## Fe₂Pd₅Cu (I4/mmm)
r²SCAN results
average atomic basin volume of iron from Bader analysis: 10.8 Å³
average atomic basin volume of palladium from Bader analysis: 15.7 Å³
average atomic basin volume of copper from Bader analysis: 11.8 Å³

## YbYCl₆ (C2)
r2SCAN+rVV10 results
average atomic basin volume of ytterbium from Bader analysis: 13.7 Å³
average atomic basin volume of yttrium from Bader analysis: 13.9 Å³
average atomic basin volume of chlorine from Bader analysis: 33.5 Å³

## ScPSe2S2 (P-1)
r2SCAN+rVV10 results
average atomic basin volume of scandium from Bader analysis: 10.8 Å³
average atomic basin volume of phosphorus from Bader analysis: 12.1 Å³
average atomic basin volume of selenium from Bader analysis: 31.2 Å³
average atomic basin volume of sulfur from Bader analysis: 29.4 Å³

## W₂FeNi₆ (C2/m)
r²SCAN results
average atomic basin volume of tungsten from Bader analysis: 13.7 Å³
average atomic basin volume of iron from Bader analysis: 10.5 Å³
average atomic basin volume of nickel from Bader analysis: 11.2 Å³

## InNb₃Te₃ (P2₁/m)
r2SCAN+rVV10 results
average atomic basin volume of indium from Bader analysis: 25.2 Å³
average atomic basin volume of niobium from Bader analysis: 16.7 Å³
average atomic basin volume of tellurium from Bader analysis: 33.6 Å³

## TaV (P6₃/mmc)
r²SCAN results
average atomic basin volume of tantalum from Bader analysis: 18.5 Å³
average atomic basin volume of vanadium from Bader analysis: 13.0 Å³

## Zn6VO4(PO4)3 (P1)
r²SCAN results
average atomic basin volume of zinc from Bader analysis: 10.8 Å³
average atomic basin volume of vanadium from Bader analysis: 7.5 Å³
average atomic basin volume of phosphorus from Bader analysis: 2.8 Å³
average atomic basin volume of oxygen from Bader analysis: 16.0 Å³

## Pd₅CuAu₄ (P4/mmm)
r²SCAN results
average atomic basin volume of palladium from Bader analysis: 15.2 Å³
average atomic basin volume of copper from Bader analysis: 10.9 Å³
average atomic basin volume of gold from Bader analysis: 17.2 Å³